Computed values

interstitial H in amorphous InGaZnO4 of low density (5.24 g/cm³), 168-atom sample no. 2, Fermi level at the conduction band minimum, against ½H2; r²SCAN (remark: a learned potential made the glass; the activation energy is too high, to judge by measurements); E_f + E_m (lowest formation energy, long-range migration barrier), q = +1: 0.17 eV